Calculated properties

ωB97X-D3(BJ) predicts that the reactant complex of the gas-phase ligand exchange YCl3 + Al(CH3)3 → Y(CH3)Cl2 + Al(CH3)2Cl (singlet) has an entropy difference ΔS vs. free reactants (298 K, 1 bar) of -139.9 J/(mol K) and a sum of Hirshfeld atomic charges Σq over the fragment from reactant 1 of -0.28 e. ωB97X-D3(BJ) gives the reactant complex of the gas-phase reaction Al(CH3CH(CH3)O)(CH3)2 + SiH3OH → Al(CH3CH(CH3)O)(OSiH3)(CH3) + CH4 (singlet; second reactant: a molecular model of a lone silanol, in its smallest model; surface modeled: silica) an entropy difference ΔS vs. free reactants (298 K, 1 bar) of -200.1 J/(mol K), a bond length d_O–Si of the additional bond between the two reacting species of 1.93 Å, a Mayer bond order of the additional O–Si bond between the two reactants of 0.54 and a sum of Hirshfeld atomic charges Σq over the fragment from reactant 1 of 0.03 e. ωB97X-D3(BJ) gives the prereaction complex for MoO$_{2}$Br$_{2}$(g) + Si(NH$_{2}$)(OSiH$_{3}$)$_{3}$(g) → MoO$_{2}$(NH$_{2}$)Br(g) + SiBr(OSiH$_{3}$)$_{3}$(g) (singlet; second reactant: a molecular model of an amino group on oxide; surface modeled: silicon oxynitride) an entropy difference ΔS vs. free reactants (298 K, 1 bar) of -241.8 J/(mol K), a bond length d_Mo–O of the additional bond between the two reacting species of 2.45 Å, a Mayer bond order of the additional Mo–O bond between the two reactants of 0.15 and a sum of Hirshfeld atomic charges Σq over the fragment from reactant 1 of -0.13 e. ωB97X-D3(BJ) gives a gas-phase ligand-exchange intermediate (reactants WBr₅ + BH₃, products WHBr₄ + BH₂Br) (doublet, with both the old and the new bonds) an entropy difference ΔS vs. free reactants (298 K, 1 bar) of -156.1 J/(mol K), a bond length d_W–B of the additional bond between the two reacting species of 2.68 Å, a Mayer bond order of the additional W–B bond between the two reactants of 0.21, a sum of Hirshfeld atomic charges Σq over the fragment from reactant 1 of 0.17 e and an integrated spin density on the atoms of reactant 1 of 1.00. ωB97X-D3(BJ) predicts that the product complex for the gas-phase ligand-exchange reaction Ir(CH$_{2}$CHCH$_{2}$)(CO)$_{3}$ + BH$_{3}$ → IrH(CO)$_{3}$ + BH$_{2}$CH$_{2}$CHCH$_{2}$ (multiplicity: singlet) has an entropy difference ΔS vs. free reactants (298 K, 1 bar) of -150.4 J/(mol K), a bond length d_C–B of the additional bond between the two reacting species of 2.23 Å, a Mayer bond order of the additional C–B bond between the two reactants of 0.16 and a sum of Hirshfeld atomic charges Σq over the fragment from reactant 1 of 0.17 e. ωB97X-D3(BJ) predicts that an intermediate of the gas-phase oxidative addition IrCl3 + H2 → IrH2Cl3 (triplet, with both the old and the new bonds) has an entropy difference ΔS vs. free reactants (298 K, 1 bar) of -126.8 J/(mol K), a sum of Hirshfeld atomic charges Σq over the fragment from reactant 1 of -0.15 e and an integrated spin density on the atoms of reactant 1 of 2.00. ωB97X-D3(BJ) predicts that the reactant complex of the gas-phase insertion WH2Cp2 + SiH2 → WH(SiH3)Cp2 (multiplicity: singlet) has an entropy difference ΔS vs. free reactants (298 K, 1 bar) of -145.5 J/(mol K) and a sum of Hirshfeld atomic charges Σq over the fragment from reactant 1 of 0.37 e. ωB97X-D3(BJ) predicts that the pre-reactive complex in the gas-phase insertion reaction of ScCl$_{3}$ with SiCl$_{2}$ to give Sc(SiCl$_{3}$)Cl$_{2}$ (multiplicity: singlet) has an entropy difference ΔS vs. free reactants (298 K, 1 bar) of -162.0 J/(mol K), a bond length d_Sc–Cl of the additional bond between the two reacting species of 2.44 Å, a Mayer bond order of the additional Sc–Cl bond between the two reactants of 0.59 and a sum of Hirshfeld atomic charges Σq over the fragment from reactant 1 of -0.07 e. ωB97X-D3(BJ) gives the reactant complex of the gas-phase protolysis Ir(acac)(CO)2 + HN(CH3)2 → Ir(N(CH3)2)(CO)2 + Hacac (singlet; Hacac: acetylacetone (enol), acac: acetylacetonate) an entropy difference ΔS vs. free reactants (298 K, 1 bar) of -158.5 J/(mol K) and a sum of Hirshfeld atomic charges Σq over the fragment from reactant 1 of -0.24 e. ωB97X-D3(BJ) predicts that the product complex of the gas-phase reaction CH3CH2OH + Si(OCH3)(OSiH3)3 → Si(OH)(OSiH3)3 + CH3CH2OCH3 (singlet; second reactant: a molecular model of a methoxy group; surface modeled: silica) has an entropy difference ΔS vs. free reactants (298 K, 1 bar) of -185.8 J/(mol K) and a sum of Hirshfeld atomic charges Σq over the fragment from reactant 1 of 0.17 e. ωB97X-D3(BJ) predicts that the reactant complex of the gas-phase oxidative addition Rh(acac)(CO) + CH3OH → RhH(CH3O)(acac)(CO) (singlet; acac: acetylacetonate) has an entropy difference ΔS vs. free reactants (298 K, 1 bar) of -163.3 J/(mol K) and a sum of Hirshfeld atomic charges Σq over the fragment from reactant 1 of -0.18 e. ωB97X-D3(BJ) gives the reactant complex of the gas-phase reaction Si(CH3)2(N(CH3)2)2 + HOSiH2OSiH2OH → Si(CH3)2(N(CH3)2)(OSiH2OSiH2OH) + HN(CH3)2 (singlet; path: proton relay through the neighboring OH; second reactant: a molecular model of a pair of neighbouring silanols; surface modeled: silica) an entropy difference ΔS vs. free reactants (298 K, 1 bar) of -215.4 J/(mol K) and a sum of Hirshfeld atomic charges Σq over the fragment from reactant 1 of 0.24 e. ωB97X-D3(BJ) predicts that the reactant complex of the gas-phase protolysis Ir(MeCp)(chd) + HCOOH → Ir(HCOO)(chd) + MeCpH (singlet; MeCpH: 1-methylcyclopentadiene, chd: 1,3-cyclohexadiene) has an entropy difference ΔS vs. free reactants (298 K, 1 bar) of -155.5 J/(mol K) and a sum of Hirshfeld atomic charges Σq over the fragment from reactant 1 of 0.06 e. ωB97X-D3(BJ) gives the product complex of the gas-phase protolysis ScCp3 + HI → ScCp2I + CpH (singlet) an entropy difference ΔS vs. free reactants (298 K, 1 bar) of -125.0 J/(mol K) and a sum of Hirshfeld atomic charges Σq over the fragment from reactant 1 of 0.24 e. ωB97X-D3(BJ) gives the gas-phase InF$_{3}$ + CH$_{3}$ abstraction product complex before separation into InF$_{2}$ and CH$_{3}$F (calculated as a doublet) an entropy difference ΔS vs. free reactants (298 K, 1 bar) of -118.1 J/(mol K), a sum of Hirshfeld atomic charges Σq over the fragment from reactant 1 of -0.23 e and an integrated spin density on the atoms of reactant 1 of 1.00. ωB97X-D3(BJ) gives the pre-reactive complex in the gas-phase insertion reaction of ScBr$_{3}$ with SiCl$_{2}$ to give Sc(SiBrCl$_{2}$)Br$_{2}$ (multiplicity: singlet) an entropy difference ΔS vs. free reactants (298 K, 1 bar) of -160.7 J/(mol K), a bond length d_Sc–Cl of the additional bond between the two reacting species of 2.43 Å, a Mayer bond order of the additional Sc–Cl bond between the two reactants of 0.61 and a sum of Hirshfeld atomic charges Σq over the fragment from reactant 1 of -0.06 e. ωB97X-D3(BJ) gives the reactant complex of the gas-phase insertion Co(tmeda)Cl2 + SiCl2 → Co(SiCl3)(tmeda)Cl (quartet; tmeda: tetramethylethylenediamine) an entropy difference ΔS vs. free reactants (298 K, 1 bar) of -187.4 J/(mol K), a Co–Cl bond length for the shorter additional bond between the two reactants of 2.53 Å, a MBO(Co–Cl) for the shorter additional inter-reactant bond of 0.33, a cobalt–chlorine interatomic distance (longer additional reactant–reactant bond) of 2.72 Å, a MBO(Co–Cl) for the longer additional inter-reactant bond of 0.25 and a sum of Hirshfeld atomic charges Σq over the fragment from reactant 1 of 0.13 e. ωB97X-D3(BJ) gives the product complex for the gas-phase ligand-exchange reaction PtF₆ + AlCl₃ → PtClF₅ + AlCl₂F (triplet electronic state) an entropy difference ΔS vs. free reactants (298 K, 1 bar) of -136.6 J/(mol K), a bond length d_F–Al of the additional bond between the two reacting species of 1.77 Å, a Mayer bond order of the additional F–Al bond between the two reactants of 0.72, a bond length d_F–Cl of the additional bond between the two reacting species of 4.13 Å, a Mayer bond order of the additional F–Cl bond between the two reactants of 0.13 and a sum of Hirshfeld atomic charges Σq over the fragment from reactant 1 of -0.43 e. ωB97X-D3(BJ) predicts that an intermediate of the gas-phase ligand exchange Rh(hfac)(CO)2 + AlH3 → RhH(CO)2 + AlH2(hfac) (singlet, with both the old and the new bonds; hfac: hexafluoroacetylacetonate) has an entropy difference ΔS vs. free reactants (298 K, 1 bar) of -138.0 J/(mol K), a bond length d_Rh–Al of the additional bond between the two reacting species of 2.56 Å, a Mayer bond order of the additional Rh–Al bond between the two reactants of 0.45 and a sum of Hirshfeld atomic charges Σq over the fragment from reactant 1 of 0.11 e. ωB97X-D3(BJ) predicts that the pre-reactive complex in the gas-phase insertion reaction of NbF$_{5}$ with SiCl$_{2}$ to give Nb(SiCl$_{2}$F)F$_{4}$ (multiplicity: singlet) has an entropy difference ΔS vs. free reactants (298 K, 1 bar) of -157.4 J/(mol K), a bond length d_Nb–Cl of the additional bond between the two reacting species of 2.47 Å, a Mayer bond order of the additional Nb–Cl bond between the two reactants of 0.69 and a sum of Hirshfeld atomic charges Σq over the fragment from reactant 1 of 0.00 e. ωB97X-D3(BJ) gives the reactant complex of the gas-phase protolysis Si(CH3)3(N(CH3)2) + HCOOH → Si(CH3)2(N(CH3)2)(OCHO) + CH4 (multiplicity: singlet) an entropy difference ΔS vs. free reactants (298 K, 1 bar) of -165.9 J/(mol K), a bond length d_N–H of the additional bond between the two reacting species of 1.66 Å, a Mayer bond order of the additional N–H bond between the two reactants of 0.15 and a sum of Hirshfeld atomic charges Σq over the fragment from reactant 1 of 0.14 e. ωB97X-D3(BJ) predicts that the product complex of the gas-phase silylation WH2Cp2 + SiH4 → WH2(SiH3)Cp + CpH (singlet) has an entropy difference ΔS vs. free reactants (298 K, 1 bar) of -146.6 J/(mol K), a bond length d_C–Si of the additional bond between the two reacting species of 2.68 Å, a Mayer bond order of the additional C–Si bond between the two reactants of 0.19, a bond length d_H–Si of the additional bond between the two reacting species of 2.10 Å, a Mayer bond order of the additional H–Si bond between the two reactants of 0.16 and a sum of Hirshfeld atomic charges Σq over the fragment from reactant 1 of 0.13 e. ωB97X-D3(BJ) predicts that the reactant complex of the gas-phase abstraction WH2Cp2 + CH3 → WHCp2 + CH4 (calculated as a doublet) has an entropy difference ΔS vs. free reactants (298 K, 1 bar) of -96.4 J/(mol K), a sum of Hirshfeld atomic charges Σq over the fragment from reactant 1 of 0.01 e and an integrated spin density on the atoms of reactant 1 of 0.01. ωB97X-D3(BJ) predicts that the prereaction complex for HfCl$_{4}$(g) + SiF(OSiH$_{3}$)$_{3}$(g) → HfCl$_{3}$F(g) + SiCl(OSiH$_{3}$)$_{3}$(g) (singlet; second reactant: a molecular model of a fluoride; surface modeled: silica) has an entropy difference ΔS vs. free reactants (298 K, 1 bar) of -168.2 J/(mol K) and a sum of Hirshfeld atomic charges Σq over the fragment from reactant 1 of -0.09 e.